Computed values

## MgAl2O4 (space group Pnma)
DFT (r2SCAN) results
mh* along c: 0.95 mₑ
hole effective mass along the a axis: 1.6 mₑ
b-axis hole effective mass: 6.0 mₑ

## LaCu2ScO2Se2 (space group P4mm)
DFT (r2SCAN) results
basal-plane hole effective mass: 0.60 mₑ
mh* along c: 2.6 mₑ

## Ca(SCN)2·4H2O (space group P3221, no. 154)
r2SCAN+rVV10 results
basal-plane hole effective mass: 35 mₑ
mh* along c: 9.9 mₑ

## Sr3B2S6 (space group C2/c, no. 15)
DFT (r2SCAN) results
hole mass 29° off the c-axis: 0.76 mₑ
b-axis hole effective mass: 1.2 mₑ